According to PBE0@PBE, ZnSiN2 (space group R3m) ((0001) biaxial strain, ε = +1.2%) has a computed energy gap of 2.78 eV. According to RPBE, Hf6ZrN7 (space group C2/m) has an electronic density of states near the Fermi level (within about 0.4 eV) of 0.310 states/eV per atom. According to DFT (r2SCAN), TiReS2Se2 (space group P-6m2) (using the NbReS2Se2 cell parameters) has an electronic density of states near the Fermi level (within about 0.2 eV) of 0.544 states/eV per atom. At the DFT-PBE level, PbSiO3 (space group R3m) (using the PbGeO3 cell parameters) shows a mean nearest-neighbour (NN) spacing of 1.818 angstrom and an average Si-site bond length (6 nearest neighbors) of 1.991 angstrom. According to DFT (LDA), Li2CoRhO4 (space group C2/m) (-1.5% biaxial strain in the (100) plane) (remark: doubtful: it includes the strain energy of another functional's geometry) has a strain energy of -8.109 meV per atom. According to vdW-DF, TiCrCo2Sb2 (space group R3m) (+1.5% uniaxial strain along [11-20]) has a magnetic moment per atom of 0.33 μ_B/atom. At the DFT-PBEsol level, Mo2Co2NiSi4 (space group P3m1) (+1.5% biaxial strain in the (0001) plane) shows an atomic volume of 13.7 Å³/atom. According to PET-OMat-S (machine-learned potential), CuAu-ordered CuInSe2 ((001) biaxial strain, ε = -1%) has a strain energy of 0.972 meV per atom and an average in-plane stress (tensile positive) of -0.613 GPa. At the PET-OMat-S (machine-learned potential) level, Ti3Ga (space group I4/mmm) shows a ΔEf of -0.32 eV/atom. At the DFT (r2SCAN) level, a free-standing 2D crystal of HfNbS4 (in-plane strain: +1%, biaxial) shows a workfunction of 5.45 eV. At the rSCAN level, Gd2SSe2 (space group P-6m2) shows a conduction-band effective mass of 0.72 m_0. According to r2SCAN+D3(BJ), CdHgCl4 (space group P-4m2) has a conduction-band effective mass of 0.33 m_0. According to DFT-PBEsol, rocksalt InN ((001) in-plane biaxial strain of +2.4%, no out-of-plane cell relaxation) has a minimum optical phonon frequency ω_min at the Γ point (imaginary modes negative) of 187.7 cm-1. According to MACE-MPA-0 (machine-learned potential), low cristobalite (SiO2) has an energy difference ΔE with respect to the Ima2 phase of -5.99 meV per atom. According to DFT-PBEsol, NbHg (space group Pmma) has a ΔEf of 0.16 eV/atom. At the MACE-MPA-0 (machine-learned potential) level, ScZrGa2 (space group Pmmm) (+2% biaxial strain in the (001) plane, other dimensions held) shows a strain energy of 10.24 meV per atom and an average in-plane stress (tensile positive) of 4.124 GPa.